Calculated properties

Compound	Space group	System	Theory	Remark	Surface energy [J/m²]
rock-salt ZrN	Fm-3m	(110) surface, 11.2 Å film	DFT-PBEsol	-	2.89
Ti2Ag	#139	(110) surface, 10.4 Å thick film	MACE-MPA-0 (machine-learned potential)	-	1.48
delta′-niobium(III) nitride	-	(10-10) surface, 7.7 Å thick film	DFT-PBEsol	doubtful: it includes the strain energy of another functional's geometry	2.67
IrCuAl4	#97	(100) surface, 9.1 Å thick film	PET-OMat-S (machine-learned potential)	-	1.41
SrNi2Ge2	#139	(101) surface, 11.5 Å thick film	DFT-PBEsol	-	1.18
B1 baria	-	(110) surface, 6.0 Å thick film	DFT-PBE	-	0.95
ZrTiSi2	Pmc21	(010) surface, 15.4 Å film	DFT-PBE	doubtful: it includes the strain energy of another functional's geometry	2.25
ordered AlP0.5Sb0.5	#8	(010) surface, 8.3 Å thick film	PET-MAD-S 1.6 (machine-learned potential)	-	0.72
rubidium chloride (RbCl)	#221	(110) surface, 16.5 Å thick film	PET-OMat-S+D3(BJ) (machine-learned potential)	-	0.29
ordered Hf0.5Ti0.5O2	#119	(100) surface, 7.8 Å thick film	PBE+U	-	0.79
Si5C3Ge2	#5	(100) surface, 15.3 Å thick film	DFT-r2SCAN	doubtful: it includes the strain energy of another functional's geometry	1.84
GaSbP6	#160	(11-20) surface, 7.3 Å thick film	DFT-PBEsol	-	0.48
cubic scandium(III) nitride	-	(001) surface, 18.1 Å thick film	PET-MAD-S 1.6 (machine-learned potential)	-	1.47
Fe3Ge	Pm-3m	(111) surface, 8.3 Å film	MACE-MPA-0 (machine-learned potential)	-	1.62
ordered Mg0.5Cd0.5	#51	(110) surface, 6.9 Å thick film	DFT (LDA)	doubtful: it includes the strain energy of another functional's geometry	0.88
hafnium(IV) oxide (HfO2)	#137	(100) surface, 5.3 Å thick film	optB88-vdW	doubtful: it includes the strain energy of another functional's geometry	2.16
ordered InP0.8As0.2	#160	(11-20) surface, 4.2 Å thick film	DFT-PBE	-	0.43
NaAgO	#216	(110) surface, 6.0 Å thick film	SevenNet-l3i5 (machine-learned potential)	-	0.40
ordered GaP0.8As0.2	#160	(11-20) surface, 3.9 Å thick film	DFT-r2SCAN	doubtful: it includes the strain energy of another functional's geometry	0.67
B20 NiSi	P213	(001) surface, 4.5 Å film	DFT-PBE	doubtful: it includes the strain energy of another functional's geometry	0.91
hafnium(III) nitride (HfN)	#194	(10-10) surface, 5.4 Å thick film	SevenNet-0 (machine-learned potential)	-	1.85
MgZn2O3	#12	(100) surface, 8.9 Å thick film	PBE+D3(BJ)	doubtful: it includes the strain energy of another functional's geometry	2.15
MgCd4S4Te	I-4m2	(100) surface, 4.3 Å film	WC	doubtful: it includes the strain energy of another functional's geometry	0.39
TiTaSi4	#38	(010) surface, 3.5 Å thick film	PET-OMat-S (machine-learned potential)	-	1.94